Q: What does RPBE//r2SCAN+rVV10 give for the reaction Mo(NtBu)2(NMe2)2 → C12H29MoN4* + H* (by C-H scission, with the H going to the surface's N; Mo(NtBu)2(NMe2)2 = bis(tert-butylimido)bis(dimethylamido)molybdenum) on clean (100) surface of TiN (lateral cell area: 1.78 nm²) (remark: not checked against measurements; other bonds change too; the product is barely a minimum)?
A: The reaction energy to the adsorbed products, relative to the separated reactants is 2.34 eV.

Task: estimate the r2SCAN+rVV10 result for the reaction Ru(tmm)(CO)3 → Ru(tmm)(CO)2* + CO (Ru(tmm)(CO)3 = tricarbonyl(trimethylenemethane)ruthenium) at a full inhibitor layer of trimethoxy(propyl)silane (bound by Si(nPr)(OMe)3 + H* → SiC5H13O2* + CH4O; 2.0 per nm²) on amorphous WO3 with 4.1 OH per nm² (a model of tungsten's native oxide) (1.46 nm² cell) (remark: an unconfirmed saddle; one patch of a glass that a learned potential made).
Answer: Bader charge of the reacting O atom at the transition state -0.94 e, Bader charge of the reacting Ru atom at the transition state 0.87 e and Bader charge of the reacting C atom at the transition state 1.13 e

Task: estimate the r2SCAN+rVV10 result for the etch step (*C)3SiF + HF(g) → (*C)2SiF2 + *CH (HF breaking the Si-C back bond) on 4H-SiC(0001), with one F on each top Si atom (0.98 nm² cell) (remark: on the hexagonally stacked one of this polytype's two terraces; charges from the smooth valence density).
Answer: Bader charge of the reacting C atom at the transition state -2.62 e, Bader charge of the reacting Si atom at the transition state 2.92 e, Bader charge of the reacting F atom at the transition state -0.77 e and Bader charge of the reacting H atom at the transition state 0.57 e

Task: estimate the PBE0-D3(BJ)//ωB97X-D3(BJ) result for F⁻ production by DEA to gas-phase TeOF$_2$ with TeOF as the neutral fragment (remark: not checked against measurements).
Answer: 0 K thermochemical threshold energy 0.74 eV

Task: estimate the detailed balance with unit sticking on rev-vdW-DF2 result for Al(CH3CH(CH2)CH3)2F adsorbed on Al/Rh-terminated RhAl(110) (remark: this method missed its lab check on binding energies).
Answer: base-10 logarithm of the desorption rate constant in s⁻¹ at 200 °C -3.2, base-10 logarithm of the desorption rate constant in s⁻¹ at 300 °C 0.8 and base-10 logarithm of the desorption rate constant in s⁻¹ at 400 °C 3.5

Q: What does r2SCAN+rVV10 give for a free-standing (101) film of 3 cation layers cut from tetragonal (P42/nmc) Hf0.5Zr0.5O2 (indexed on a 3.6 × 3.6 × 5.2 Å cell, Hf and Zr in alternate planes, with 4 H2O taken up on each face per 45 Å² cell) (remark: not checked against measurements)?
A: The E$_{rel}$ of the parent crystal (reference: bulk monoclinic P21/c) is 94.9 meV per cation.

Q: What does r2SCAN with spin–orbit coupling + Boltzmann transport with a constant mean free path give for CsCl-type GaIr [Pm$\bar{3}$m] (structure optimized with r2SCAN) (remark: not checked against measurements)?
A: The transverse orbital magnetoresistance Δρ/ρ at Bλ = 100 T nm (averaged over three axes) is 1.5 %, the transverse orbital magnetoresistance Δρ/ρ at Bλ = 1000 T nm (averaged over three axes) is 40 %, the longitudinal orbital magnetoresistance Δρ/ρ at Bℓ = 100 T nm, averaged over three axes is 0.96 % and the longitudinal orbital magnetoresistance Δρ/ρ at Bℓ = 1000 T nm, averaged over three axes is 9.1 %.

Task: estimate the r²SCAN result for an O atom (bonded to 2 In and 2 Zn; to 1 In and 2 Zn without the defect; 2.82 Å from the defect) at interstitial H (charge -1; as a hydroxyl; nearest metals In at 2.5 Å, In at 2.6 Å, Zn at 2.6 Å, Zn at 2.7 Å and In at 2.9 Å) in amorphous 5:1:6 indium-gallium-zinc oxide (remark: not checked against measurements; a learned potential made the glass; it may ionize in a larger cell; metals trap two of the electrons, and in HSE06 such forms are almost never as stable as charge +1; includes a lasting rearrangement of the glass; without the cell's charged background, about 0.2 eV higher per unit of positive charge; with the core hole its sign may differ).
Answer: initial-state ΔBE(O 1s) vs. the O mean in the defect-free film -0.05 eV and initial-state oxygen 1s core-electron binding energy minus that of the same atom without the defect 0.13 eV